DFT results

Formula, Symmetry, Method, Result
monoclinic Y4Mg5Ni2, P2/m, r²SCAN, interband ε2 at 3 eV 9.5; interband ε2 at 5 eV 4.2
orthorhombic Sr4Ni, Cmce, r²SCAN+rVV10, interband ε2 at 3 eV 2.9; interband ε2 at 5 eV 1.2
tetragonal Pt2PdSb, P4/mmm, r²SCAN, interband ε2 at 0.5 eV 33; interband ε2 at 0.75 eV 22; interband ε2 at 1 eV 18; interband ε2 at 1.25 eV 12; interband ε2 at 1.5 eV 11; interband ε2 at 2 eV 34
tetragonal Zr2NbSn, P4/mmm, r²SCAN, interband ε2 at 3 eV 18; interband ε2 at 5 eV 11
rhombohedral MgHf2ZrRh4, R-3m, r²SCAN, interband ε2 at 3 eV 13; interband ε2 at 5 eV 13
La2Mg4PtAu, Amm2, r²SCAN, interband ε2 at 3 eV 8.1; interband ε2 at 5 eV 5.6
SrPdGe, P213, r²SCAN, interband ε2 at 0.5 eV 40; interband ε2 at 0.75 eV 41; interband ε2 at 1 eV 31; interband ε2 at 1.25 eV 22; interband ε2 at 1.5 eV 16; interband ε2 at 2 eV 16
Zr3Rh2PdZn3, P-62m, r²SCAN, interband ε2 at 0.5 eV 116; interband ε2 at 0.75 eV 57; interband ε2 at 1 eV 43; interband ε2 at 1.25 eV 23; interband ε2 at 1.5 eV 24; interband ε2 at 2 eV 20
orthorhombic Ni5RhIn3Sn3, Pmm2, r²SCAN, interband ε2 at 3 eV 10; interband ε2 at 5 eV 8.2
tetragonal Ti4PdAu, P4/mmm, r²SCAN, interband ε2 at 0.5 eV 47; interband ε2 at 0.75 eV 48; interband ε2 at 1 eV 30; interband ε2 at 1.25 eV 34; interband ε2 at 1.5 eV 37; interband ε2 at 2 eV 28
hexagonal TiCuIn, P63/mmc, r²SCAN, interband ε2 at 0.5 eV 26; interband ε2 at 0.75 eV 31; interband ε2 at 1 eV 27; interband ε2 at 1.25 eV 25; interband ε2 at 1.5 eV 24; interband ε2 at 2 eV 17
hexagonal ordered Ba0.5Sr0.5Ni2Sn, P-6m2, r²SCAN, interband ε2 at 0.5 eV 6.7; interband ε2 at 0.75 eV 6.7; interband ε2 at 1 eV 12; interband ε2 at 1.25 eV 14; interband ε2 at 1.5 eV 12; interband ε2 at 2 eV 11
Mg5PdIn6, Immm, r²SCAN, interband ε2 at 3 eV 8.4; interband ε2 at 5 eV 2.3
monoclinic Mg6Ir3Zn, C2/m, r²SCAN, interband ε2 at 0.5 eV 48; interband ε2 at 0.75 eV 32; interband ε2 at 1 eV 29; interband ε2 at 1.25 eV 25; interband ε2 at 1.5 eV 25; interband ε2 at 2 eV 15
tetragonal ScPtAu2, I-4m2, r²SCAN, interband ε2 at 0.5 eV 1.0; interband ε2 at 0.75 eV 6.6; interband ε2 at 1 eV 9.4; interband ε2 at 1.25 eV 13; interband ε2 at 1.5 eV 16; interband ε2 at 2 eV 27
rhombohedral Co2PtSi4, R-3m, r²SCAN, interband ε2 at 0.5 eV 35; interband ε2 at 0.75 eV 20; interband ε2 at 1 eV 15; interband ε2 at 1.25 eV 18; interband ε2 at 1.5 eV 19; interband ε2 at 2 eV 14
monoclinic Pr2Re3B6, C2/c, r²SCAN, interband ε2 at 0.5 eV 38; interband ε2 at 0.75 eV 30; interband ε2 at 1 eV 24; interband ε2 at 1.25 eV 20; interband ε2 at 1.5 eV 21; interband ε2 at 2 eV 21
orthorhombic NbMoB3, Cmcm, r²SCAN, interband ε2 at 3 eV 13; interband ε2 at 5 eV 12
Y4Te2SeS, P2/m, r²SCAN+rVV10, interband ε2 at 3 eV 4.0; interband ε2 at 5 eV 7.5
Y2Pd2Cu, C2/m, r²SCAN, interband ε2 at 3 eV 11; interband ε2 at 5 eV 6.6
hexagonal HfSnAs2, P-6m2, r²SCAN, interband ε2 at 0.5 eV 12; interband ε2 at 0.75 eV 14; interband ε2 at 1 eV 21; interband ε2 at 1.25 eV 28; interband ε2 at 1.5 eV 20; interband ε2 at 2 eV 23
Cu3SeS, P63mc, r²SCAN, interband ε2 at 0.5 eV 26; interband ε2 at 0.75 eV 15; interband ε2 at 1 eV 9.3; interband ε2 at 1.25 eV 2.9; interband ε2 at 1.5 eV 0.93; interband ε2 at 2 eV 0.93
monoclinic In8Ga2Sn, C2/m, r²SCAN, interband ε2 at 3 eV 5.6; interband ε2 at 5 eV 1.3
rhombohedral Bi6O8F, R-3, r²SCAN, interband ε2 at 0.5 eV 6.9; interband ε2 at 0.75 eV 2.1; interband ε2 at 1 eV 1.6; interband ε2 at 1.25 eV 1.2; interband ε2 at 1.5 eV 1.4; interband ε2 at 2 eV 0.50
tetragonal Ni6RuPt, P4/mmm, r²SCAN, interband ε2 at 3 eV 13; interband ε2 at 5 eV 5.2
orthorhombic La3YAl2, Pmc21, r²SCAN, interband ε2 at 3 eV 12; interband ε2 at 5 eV 5.1
rhombohedral TaSe, R-3m, r²SCAN+rVV10, interband ε2 at 0.5 eV 4.3; interband ε2 at 0.75 eV 7.1; interband ε2 at 1 eV 8.1; interband ε2 at 1.25 eV 6.0; interband ε2 at 1.5 eV 8.0; interband ε2 at 2 eV 13
tetragonal PrRhIn5, P4/mmm, r²SCAN, interband ε2 at 3 eV 13; interband ε2 at 5 eV 6.6
monoclinic La3Pt2Zn4, C2/m, r²SCAN, interband ε2 at 3 eV 7.7; interband ε2 at 5 eV 5.9
orthorhombic V3AsN, Cmcm, r²SCAN, interband ε2 at 3 eV 15; interband ε2 at 5 eV 10
tetragonal SmMnSi, P4/nmm, r²SCAN, interband ε2 at 3 eV 11; interband ε2 at 5 eV 9.9
tetragonal Y4Mg5, I4/mmm, r²SCAN, interband ε2 at 3 eV 7.8; interband ε2 at 5 eV 4.0